We ran r2SCAN meta-GGA on BiSb3O8 [C2] (+1% biaxial strain in the (001) plane) and found that its low-frequency dielectric constant is 21.0.
When SrCdO2 [Pnma] is calculated with r2SCAN+D3(BJ)-ATM (remark: doubtful), the low-frequency dielectric constant is 14.3.
We ran r2SCAN+D3(BJ) on Mg6TiO8 [Fm-3m] and found that its low-frequency dielectric constant is 11.5.
When AgCu2PS4 [Pmn21] (+1.6% uniaxial strain along [010]) is calculated with r2SCAN meta-GGA, the low-frequency dielectric constant is 9.6.